polar orthorhombic (Pca21) Hf0.5Zr0.5O2 with Ba on 3.12% of the cation sites and compensating vacancies on 1.56% of the O sites, stress-free, one quasi-random Zr16Hf15BaO63 cell | DFT (r2SCAN) | mean static permittivity (at fixed strain) 24.1 | static permittivity along the long axis a (at fixed strain) 21.1 | static permittivity along b (at fixed strain) 25.4 | static permittivity along the polar axis c (at fixed strain) 25.8